First-principles data

Compound; Symmetry; Functional; Calculated bandgap [eV]
NaLuS₂O₈; P2₁/m, monoclinic; hybrid DFT (HSE06); 7.81
PbFCl-type CaIF; -; HSE06+D3; 5.16
Cu₃CsSe₂; C2/m, monoclinic; hybrid DFT (HSE06); 1.18
CaHfF6; Fm-3m; hybrid DFT (HSE06); 9.50